DFT results

gas-phase reaction VOBr3 → VOBr2 + Br / a collision-limit estimate on PBE0-D3(BJ) (remark: not checked against measurements) / upper-limit estimate of log10(k_∞ / s⁻¹) at T = 200 °C: -10.2 / upper-limit estimate of log10(k_∞ / s⁻¹) at T = 300 °C: -5.4 / upper-limit estimate of log10(k_∞ / s⁻¹) at T = 400 °C: -2.0
amorphous In-Ga-Zn oxide (In:Ga:Zn = 2:2:1), In atom (with a share of the trapped electrons; neighbours O at 2.12, 2.16, 2.23, 2.29 and 2.41 Å; nearest metal In at 2.87 Å; 3.69 Å from the defect) at interstitial H (charge -1; as a hydroxyl; nearest metals Ga at 2.6 Å, In at 2.6 Å, Ga at 2.6 Å, In at 2.7 Å and Ga at 3.1 Å) / r²SCAN (remark: not checked against measurements; a learned potential made the glass; it may ionize in a larger cell; metals trap two of the electrons, and in HSE06 such forms are almost never as stable as charge +1; without the cell's charged background, about 0.2 eV higher per unit of positive charge; with the core hole its sign may differ) / In 1s BE shift (initial state only) vs. mean In BE of the defect-free film: 0.43 eV / initial-state chemical shift of the In 1s XPS binding energy from the same atom's defect-free value: 0.33 eV
gaseous CuCl(C2Me2), name: (2-butyne)chlorocopper / ωB97M-V//ωB97X-D3(BJ) / cation relaxation energy (E_relaxed − E_neutral geometry): -0.05 eV
single W adatom on a free-standing pristine hexagonal SiO₂ bilayer / HSE06+rVV10 on r2SCAN+rVV10 geometries (remark: the same calculation in r2SCAN+rVV10 missed its lab check; a lower site may be missing) / maximum binding energy over all sites, relative to the free atom (positive = bound): 0.71 eV
interstitial H in amorphous In-Ga-Zn oxide (In:Ga:Zn = 1:4:1), 174-atom sample no. 8 / r²SCAN (remark: a learned potential made the glass; the activation energy is too high, to judge by measurements) / activation energy for long-range migration out of the deepest trap site, charge +1: 1.56 eV
first transition state (TS1) in the aqueous reaction of F⁻ with Ge(SiH₃)₃-SiH₃ (SiGe model cluster, Ge-Si scission), 3 further explicit waters, etchant at 1 mol/L, direct path with no adduct; at this point: Ge-F forms and Ge-Si breaks / ωB97M-V/SMD//B3LYP-D4 / Ge(central)–Si(leaving) Wiberg index: 0.07 / intrinsic atomic orbital (IAO) charge on the Ge center: 0.32 e / intrinsic atomic orbital (IAO) charge of the departing silicon: -0.25 e / Wiberg index for the partially formed Ge-F bond: 0.49
CH₃C(CH₂)CH₃ on β-Mo₂N(001) with both Mo and N atoms in the terminating layer / detailed balance with unit sticking on r2SCAN+rVV10//rev-vdW-DF2 (remark: the same calculation in rev-vdW-DF2 missed its lab check on binding energies) / lg(k_des/s⁻¹) at T = 200 °C: -0.2 / lg(k_des/s⁻¹) at T = 300 °C: 2.9 / lg(k_des/s⁻¹) at T = 400 °C: 5.0
gas-phase reaction LaCp3(AsH3) → LaCp3 + AsH3 / a collision-limit estimate on ωB97M(2)//PBE0-D3(BJ) (remark: not checked against measurements) / upper-limit estimate of log10(k_∞ / s⁻¹) at T = 200 °C: 12.2 / upper-limit estimate of log10(k_∞ / s⁻¹) at T = 300 °C: 13.1
HCl/Ru(101̄0), clean surface, coverage 1.09 per nm², reacted: split into Cl (on Ru) and H (on Ru), 1 Cl-H bond opened / RPBE / shortest bond from adsorbate Cl to surface Ru: 2.43 angstrom
gas-phase reaction Ag(OMe) → AgH + HCHO / PBE0-D3(BJ) (remark: not checked against measurements) / enthalpy change of the reaction at 298 K: 46.6 kJ mol⁻¹ / ΔS_rxn at 298 K and 1 bar: 128 J/(mol K)
clean W(110) surface, MoOCl4 adsorbed on a full inhibitor layer of butanethiol (bound by BuSH → C4H9* + S* + ½ H2; 2.7 per nm²), less one molecule per cell,, A = 1.48 nm², P = 10 Pa / transition-state theory on rev-vdW-DF2//r2SCAN+rVV10 (remark: not checked against measurements; with estimated vibrations) / log10 θ_mol,eq (fractional, non-reactive) at 400 °C: 0.0
aqueous [Zn(SO4)(H2O)5], octahedral, singlet, ligand bound by 1 sulfuryl O; ligand, in any protonation state: sulfate / B3LYP-D4/C-PCM with no outer waters / internuclear distance between the most positively charged H and the O bonded to it: 0.971 angstrom / zero point energy E_ZP: 368.5 kJ mol⁻¹ / Zn coordination number: 6